{"formula": "InGaSbAs", "sg": "P3m1", "xc": "rSCAN", "remark": "doubtful: it includes the strain energy of another functional's geometry", "ΔEf [eV per atom]": -0.25}
{"formula": "Na2LiTaS4", "sg": "No. 111", "xc": "PET-OMat-S+D3(BJ) (machine-learned potential)", "ΔEf [eV per atom]": -1.14}
{"formula": "RbZnSb", "sg": "No. 187", "xc": "HSE06 hybrid DFT", "ΔEf [eV per atom]": -0.46}
{"formula": "Ba3SrPb2S8", "sg": "No. 5", "xc": "HSE06 hybrid DFT", "ΔEf [eV per atom]": -1.40}
{"formula": "In3AlAs3Bi", "sg": "No. 160", "xc": "HSE06 hybrid DFT", "ΔEf [eV per atom]": -0.26}
{"formula": "CaNi4SiP2", "sg": "P4/mmm", "xc": "DFT-LDA", "ΔEf [eV per atom]": -0.78}
{"formula": "CaAuAs", "sg": "No. 186", "xc": "DFT (PBEsol)", "ΔEf [eV per atom]": -0.89}
{"formula": "SrInGaSnO6", "sg": "No. 146", "xc": "HSE06 hybrid DFT", "ΔEf [eV per atom]": -2.00}
{"formula": "MgGdPtGe2", "sg": "I-4m2", "xc": "HSE06 hybrid DFT", "ΔEf [eV per atom]": -0.85}
{"formula": "Li4Zr2Se3S3", "sg": "No. 8", "xc": "PET-OMat-S+D3(BJ) (machine-learned potential)", "ΔEf [eV per atom]": -1.42}
{"formula": "BaHfSe3", "sg": "No. 2", "xc": "HSE06 hybrid DFT", "ΔEf [eV per atom]": -1.84}
{"formula": "PdIn2", "sg": "I4/mcm", "xc": "r2SCAN+SOC", "ΔEf [eV per atom]": -0.44}
{"formula": "Cd2Pb2SeTe3", "sg": "No. 156", "xc": "WC", "remark": "doubtful: it includes the strain energy of another functional's geometry", "ΔEf [eV per atom]": -0.27}
{"formula": "GaAl3N2P2", "sg": "Pm", "xc": "MACE-MPA-0 (machine-learned potential)", "ΔEf [eV per atom]": -0.76}
{"formula": "MgAlGaO4", "sg": "Imma", "xc": "MACE-MPA-0+D3(BJ) (machine-learned potential)", "ΔEf [eV per atom]": -2.78}
{"formula": "HfTi2Hg3", "sg": "No. 123", "xc": "vdW-DF3-opt2", "ΔEf [eV per atom]": -0.04}
{"formula": "tetragonal AgInS2", "xc": "r2SCAN meta-GGA", "ΔEf [eV per atom]": -0.60}
{"formula": "SrAuAs", "sg": "P63/mmc", "xc": "DFT (PBEsol)", "ΔEf [eV per atom]": -0.93}
{"formula": "ordered Ta0.5Nb0.5C", "sg": "No. 187", "xc": "rMS-RPBEl", "ΔEf [eV per atom]": -0.42}
{"formula": "RuNi2AgAl4", "sg": "No. 123", "xc": "SCAN", "ΔEf [eV per atom]": -0.62}
{"formula": "BeCuP", "sg": "No. 216", "xc": "HSE06 hybrid DFT", "ΔEf [eV per atom]": -0.18}
{"formula": "Ag2CuBiO4", "sg": "No. 1", "xc": "r2SCAN meta-GGA", "ΔEf [eV per atom]": -0.47}
{"formula": "Hf2ZrWN4", "sg": "P3m1", "xc": "DFT-LDA", "remark": "doubtful: it includes the strain energy of another functional's geometry", "ΔEf [eV per atom]": -1.88}
{"formula": "ZrNbAlC", "sg": "P-3m1", "xc": "r2SCAN meta-GGA", "ΔEf [eV per atom]": -0.68}
{"formula": "ScPdF6", "sg": "No. 2", "xc": "r2SCAN meta-GGA", "ΔEf [eV per atom]": -2.77}
{"formula": "Rb2LiZrOF5", "sg": "No. 107", "xc": "SevenNet-l3i5 (machine-learned potential)", "ΔEf [eV per atom]": -3.14}
{"formula": "NbPt3", "sg": "P4/mmm", "xc": "DFT-LDA", "ΔEf [eV per atom]": -0.46}
{"formula": "Hf2MgN", "sg": "No. 63", "xc": "mBEEF", "remark": "doubtful: it includes the strain energy of another functional's geometry", "ΔEf [eV per atom]": -0.87}
{"formula": "Lu2Sc2S4BrCl3", "sg": "No. 42", "xc": "PET-OMAD-S+D3(BJ) (machine-learned potential)", "ΔEf [eV per atom]": -2.08}
{"formula": "Al4Pb", "sg": "No. 87", "xc": "r2SCAN+rVV10", "remark": "doubtful: it includes the strain energy of another functional's geometry", "ΔEf [eV per atom]": 0.29}
{"formula": "Au2ZnCl4", "sg": "No. 121", "xc": "DFT (PBEsol)", "ΔEf [eV per atom]": -0.40}
{"formula": "HfCo3Zn2", "sg": "No. 123", "xc": "DFT (PBEsol)", "ΔEf [eV per atom]": -0.16}